Simulation summary

compound  space group  system  functional  remark  refractive index at 589 nm, if that lies below the direct gap  birefringence at 589 nm, if that lies below the direct gap
Ga2Se5  I4/m  gap: HSE06, wavelength: 589, thickness: 500  r2SCAN+rVV10 with independent particles and HSE06's gap, at 589 nm  -  3.76  1.219
MnMgTe₂  P4̄m2  gap: HSE06, wavelength: 589, thickness: 200  r2SCAN with independent particles and HSE06's gap, at 589 nm  -  2.52  0.041
Ba3Sn2O7  I4/mmm  gap: own, wavelength: 589, thickness: 500  r2SCAN with independent particles and r2SCANh's gap, at 589 nm  -  2.011  0.025
GaNaTeO₅  C2/c  gap: HSE06, wavelength: 589, thickness: 500  r2SCAN with independent particles and HSE06's gap, at 589 nm  -  1.807  0.013
Be₂CaN₂  I4/mcm  gap: HSE06, wavelength: 589, thickness: 500  r2SCAN with independent particles and HSE06's gap, at 589 nm  -  2.18  0.079
TaAuMg₂O₆  P2₁/m  gap: HSE06, wavelength: 589, thickness: 500  r2SCAN with independent particles and HSE06's gap, at 589 nm  -  2.31  0.285
Ba3Ga4O9  P-1  gap: HSE06, wavelength: 589, thickness: 500  r2SCAN with independent particles and HSE06's gap, at 589 nm  -  1.788  0.024
MgZn3Te4  I-42m  gap: own, wavelength: 589, thickness: 500  r2SCAN with independent particles and r2SCANh's gap, at 589 nm  -  2.79  0.000
monoclinic HfO2  P21/c  gap: HSE06, wavelength: 589, thickness: 500  r2SCAN with independent particles and HSE06's gap, at 589 nm  -  2.10  0.075
Hf₃AgCa₃F₂₀  P6₃/m  gap: HSE06, wavelength: 589, thickness: 500  r2SCAN with independent particles and HSE06's gap, at 589 nm  -  1.72  0.621
Tb4O4S3  Amm2  gap: own, wavelength: 589, thickness: 500  r2SCAN with independent particles and r2SCANh's gap, at 589 nm  4f levels left out  2.418  0.603
Ti₃Ca₂O₈  C2/m  gap: HSE06, wavelength: 589, thickness: 500  r2SCAN with independent particles and HSE06's gap, at 589 nm  -  2.12  0.139